Computed values

1. trigonal nickel tantalate (P321, trigonal): derived from displacements and Berry phases for the dielectric response (r²SCAN+U) mean infrared-active phonon frequency 50 1/cm
2. CaMgMn2O4 (Pmn21): derived from displacements and Berry phases for the dielectric response (r²SCAN) mean infrared-active phonon frequency 375 1/cm
3. NaGdTi2O6 (Cmc21): derived from displacements and Berry phases for the dielectric response (r²SCAN) mean infrared-active phonon frequency 151 1/cm
4. monoclinic TiCuGdLaO₆ (Pc, monoclinic): derived from displacements and Berry phases for the dielectric response (r²SCAN+U) mean infrared-active phonon frequency 153 1/cm
5. monoclinic MnCu₂Gd₂La₂O₁₀ (P2₁/c, monoclinic): derived from displacements and Berry phases for the dielectric response (r²SCAN+U) mean infrared-active phonon frequency 197 1/cm